DFT results

| Formula | Space group | Theory | Result |
|---|---|---|---|
| monoclinic GaAlO$_3$ | - | r²SCAN | K$_0$ 193 GPa |
| LaSc$_5$In$_6$ | Immm | r²SCAN | real part of the dielectric function at 633 nm -2.3; ε$_2$ at 633 nm 22 |
| Ba5GaAl5 | P-6m2 | r²SCAN | K$_0$ 28 GPa |
| CsCuThSe$_3$ | Cmcm | r2SCAN+rVV10 | mean Bader basin volume V$_{Bader}$ of Cs 37.4 Å³; mean Bader basin volume V$_{Bader}$ of Cu 15.2 Å³; mean Bader basin volume V$_{Bader}$ of Th 21.5 Å³; mean Bader basin volume V$_{Bader}$ of Se 35.6 Å³ |
| LiPbNpO$_5$ | C2/c | r²SCAN | electric field gradient (EFG) V$_{zz}$ at neptunium nuclei 61.7 ×10²¹ V/m²; (V$_{xx}$ − V$_{yy}$)/V$_{zz}$ at the Np site 0.98 |
| Zr2O(AsO4)2 | C2/m | r²SCAN | mean Bader basin volume V$_{Bader}$ of Zr 10.2 Å³; mean Bader basin volume V$_{Bader}$ of As 7.7 Å³; mean Bader basin volume V$_{Bader}$ of O 16.5 Å³ |
| CsGd$_2$Ag$_3$Se$_5$ | Cmcm | r2SCAN+rVV10 | hole effective mass along [100] 0.28 m₀; m$_h$* (∥ c) 1.1 m₀; hole mass along the b-axis 2.1 m₀ |
| Ba$_3$NiZn$_3$ | C2/m | r²SCAN | average partial charge on barium by Bader partitioning 1.02 e; average partial charge on nickel by Bader partitioning -0.79 e; average partial charge on zinc by Bader partitioning -0.76 e |
| CsCrSnS$_4$ | Pm | r2SCAN+rVV10 | formation enthalpy -1.02 eV per atom |
| CaCuSi$_4$O$_{10}$ (calcium copper silicate) | P4/ncc | HSE | magnitude of the largest Cu magnetic moment within atomic spheres 0.77 μ_B |
| C$_{16}$H$_{14}$N$_8$S$_2$ | P2$_1$/c | r2SCAN+rVV10 | density of states effective mass for electrons 3.6 m₀; effective density of states for electrons at T = 300 K 1.7e+20 cm^-3; ΔE to next CB 0.00 eV; effective mass of holes 4.3 m₀; hole DOS effective mass 4.1 m₀; effective density of states in the valence band at 300 K 2.1e+20 cm^-3 |
| Y$_3$RhIr$_2$In$_2$Sn | Amm2 | r²SCAN | n(In 5s) per atom summed over filled states 1.1; band center ε_5s − E$_F$ of occupied In states -6.03 eV; n(In 5p) per atom summed over filled states 2.1; band center ε_5p − E$_F$ of occupied In states -2.74 eV; n(Sn 5s) per atom summed over filled states 1.3; band center ε_5s − E$_F$ of occupied Sn states -8.05 eV |